{"formula": "hexagonal Zr3Ag2PdAl3", "sg": "P-62m, #189", "xc": "SevenNet-l3i5 (machine-learned potential)", "volume [Å³/atom]": 18.6}
{"formula": "monoclinic RbBe2F5", "sg": "C2, #5", "case": "shear strain of +3% between the [010] and [100] directions", "xc": "PBEsol", "remark": "without LO-TO splitting", "highest zone-center phonon [cm-1]": 951}
{"formula": "KRbNaInF6", "sg": "F-43m", "xc": "HSE06", "formation energy [eV/atom]": -2.85}
{"formula": "rhombohedral Ca2LaBiO6", "sg": "R-3, #148", "xc": "AM05", "volume [Å³/atom]": 15.8}
{"formula": "trigonal ordered W0.25Mo0.75SeTe", "sg": "P3m1, #156", "xc": "r²SCAN+D3(BJ)", "remark": "without LO-TO splitting", "highest zone-center phonon [cm-1]": 344}
{"formula": "tetragonal ordered Ta0.5Nb0.5CoSi", "sg": "P-4m2, #115", "case": "ε_biax = -1.5% in the (001) plane", "xc": "r2SCAN", "remark": "without LO-TO splitting", "highest zone-center phonon [cm-1]": 378}
{"formula": "orthorhombic AgC2N3", "sg": "Pnma, #62", "case": "ε_biax = +1% in the (001) plane", "xc": "r2SCAN", "calculated band gap [eV]": 4.01}
{"formula": "orthorhombic Pd2Au", "sg": "Immm, #71", "xc": "PBEsol", "electron-phonon coupling constant λ": 0.242, "electrons' mean free path at 300 K [nm]": 14.68}